Simulation summary

GaAl5P5As (Cm), at 2 GPa; r2SCAN; calculated direct band gap 2.143 eV
MgHfIrIn (F-43m); r2SCAN; calculated direct band gap 1.464 eV
InGa2P2As (I-4m2), at 0.5 GPa; HSE12; calculated direct band gap 1.925 eV
Ba2AuBi (Fm-3m); LDA; calculated direct band gap 0.658 eV
Sc2InAlN4 (Pm), +1% biaxial strain in the (010) plane; MN15; calculated direct band gap 4.532 eV
InGeI2Br (Cm); WC; calculated direct band gap 1.481 eV
In2GaP3 (I-4m2); GW (G0W0@r2SCAN); calculated direct band gap 1.660 eV
Ca2SrTi2O7 (I4/mmm); HSE06; calculated direct band gap 3.761 eV